According to r²SCAN, Zr₄Ir₇Si₆ (#229) has a Zr 4d orbital occupancy per atom of 3.0, a barycentre of the filled part of the Zr 4d band referenced to the Fermi energy of -3.94 eV, an Ir 5d orbital occupancy per atom of 8.0, a barycentre of the filled part of the Ir 5d band referenced to the Fermi energy of -4.24 eV, a Si 3p orbital occupancy per atom of 2.9 and a barycentre of the filled part of the Si 3p band referenced to the Fermi energy of -4.95 eV.
According to r2SCAN+U, NiGaO₃ (#2) has a main component Vzz of the EFG tensor at Ni of -5.11 ×10²¹ V/m², an asymmetry parameter η of the Ni EFG tensor of 0.15, a magnitude of CQ(Ni) of 20.0 MHz, a max. NQR freq. (Ni) of 10.0 MHz, a main component Vzz of the EFG tensor at Ga of 3.37 ×10²¹ V/m² and an asymmetry parameter η of the Ga EFG tensor of 0.90.
At the r2SCAN+rVV10 level, Tl3Pb2BiSe6 (C2/m) shows a Fermi-level DOS including spin-orbit effects of 0.47 per eV per atom.
According to r²SCAN, Pt9Sn2Bi (P4/mmm) has a formation enthalpy of -0.24 eV atom⁻¹.
At the r2SCAN+rVV10 level, Tl₄CrPu₃S₈ (#166) shows a formation enthalpy of -1.31 eV atom⁻¹.
At the r²SCAN level, CaRh₆P₄ (#187) shows a C11 of 342 GPa, a C12 of 138 GPa, a C13 of 169 GPa and a C33 of 287 GPa.
According to r2SCAN+rVV10, Cs₂TaI₅Cl (#107) has an electron effective mass m* of 1.40 mₑ.
In the lab, Na2TiSi4O11 (I4/m) shows a density of 2.75 g/cm³ (narsarsukite). At the r²SCAN level, narsarsukite (Na₂TiSi₄O₁₁) shows a modulus of rigidity (G) of 50.4 GPa, a Young's modulus of 120 GPa, a Poisson coefficient of 0.19, a density ρ of 2.82 g/cm^3, a bulk modulus of 63.1 GPa and a universal elastic anisotropy index of 0.55.
At the r²SCAN level, AuGaSi (#12) shows a real part of the dielectric function at 633 nm of -3.0 and an imaginary part of the dielectric constant at a wavelength of 633 nm of 30.
At the r²SCAN level, La₃Mg₃Ir₂In (#189) shows an absorptive part of the interband relative permittivity at 0.5 eV of 85, an absorptive part of the interband relative permittivity at 0.75 eV of 42, an absorptive part of the interband relative permittivity at 1 eV of 25, an absorptive part of the interband relative permittivity at 1.25 eV of 28, an absorptive part of the interband relative permittivity at 1.5 eV of 32 and an absorptive part of the interband relative permittivity at 2 eV of 21.
At the r²SCAN level, Sr₃Zn₃In (#63) shows a Sr 4d PDOS at EF (states/eV/Sr atom) of 0.58, a Zn 3d PDOS at EF (states/eV/Zn atom) of 0.006, an In 5s PDOS at EF (states/eV/In atom) of 0.016 and an In 5p PDOS at EF (states/eV/In atom) of 0.41.
According to r2SCAN+rVV10, CsSrCuI4 (P21/m) has a magnitude of CQ(Sr) of 29.1 MHz, a max. NQR freq. (Sr) of 4.62 MHz, a main component Vzz of the EFG tensor at Cu of 0.53 ×10²¹ V/m², an asymmetry parameter η of the Cu EFG tensor of 0.93, a magnitude of CQ(Cu) of 2.85 MHz and a max. NQR freq. (Cu) of 1.62 MHz.
At the r²SCAN level, LiLuW₂O₈ (#13) shows an n-type DOS effective mass of 5.1 mₑ, an effective conduction band density of states (300 K) of 2.9e+20 cm^-3, an E_CB2 − E_CB1 of 0.00 eV, a hole effective mass of 3.5 mₑ, a valence band DOS mass of 5.4 mₑ and a hole effective density of states (Nv) at 300 K of 3.2e+20 cm^-3.
According to r²SCAN, CaLaRh2 (Fm-3m) has a shortest Ca–Rh bond length of 3.02 Å and a shortest La–Rh bond length of 3.02 Å.
According to r²SCAN, Ac₂TcO₅ (#87) has an O 2p orbital occupancy per atom of 4.7 and an occupied O 2p band center relative to the valence band maximum of -2.72 eV.
According to r²SCAN, Y₂ScNiCu₂Al₃ (#38) has a density of electronic states at εF of 0.76 per eV per atom.
According to r2SCAN+rVV10, MnZrSnSe₃ (#63) has a magnitude of ms(Mn) with SOC of 3.62 μ_B and a magnitude of ms(Zr) with SOC of 0.31 μ_B.
According to r²SCAN, Sc₂GeP (#63) has a 450 nm reflectance of 43 %, a 550 nm reflectance of 44 %, a 633 nm reflectance of 42 % and a 650 nm reflectance of 42 %.
At the r2SCAN+rVV10 level, BaCoGa (#129) shows a resistivity × MFP, worst axis of 50.3 ×10⁻¹⁶ Ω m² and a transport spin polarisation of 17 %.
At the r²SCAN level, La₂Pd₂Ge (#15) shows a K0 of 88 GPa.
At the r²SCAN level, Ba₂Ge (#225) shows a formation enthalpy of -0.60 eV atom⁻¹.
According to r²SCAN, AgAuZn3 (Cmcm) has an absorptive part of the interband relative permittivity at 0.5 eV of 63, an absorptive part of the interband relative permittivity at 0.75 eV of 73, an absorptive part of the interband relative permittivity at 1 eV of 65, an absorptive part of the interband relative permittivity at 1.25 eV of 49, an absorptive part of the interband relative permittivity at 1.5 eV of 36 and an absorptive part of the interband relative permittivity at 2 eV of 19.
At the r²SCAN level, Ti₆GeTe₂ (#189) (remark: metallic, and in good metals electrons carry most of the heat) shows a B/G of 2.82, a P-wave velocity VP of 5.28 km/s, a speed of sound (transverse waves) of 2.59 km/s, a Debye sound velocity vD of 2.91 km/s, a Debye temperature TD of 331 K and a minimum lattice contribution to the thermal conductivity of 0.85 W/m·K.
At the r²SCAN level, ZnGa₈ (#139) shows a Ga–Ga nearest-neighbor distance of 2.67 Å and a Zn–Zn nearest-neighbor distance of 2.67 Å.